Computed values

compound & space group & case & functional & surface energy [J/m²] \\
\hline
Hg2CdZnS4 & P2221 & (041) surface & DFT (r2SCAN) & 0.36 \\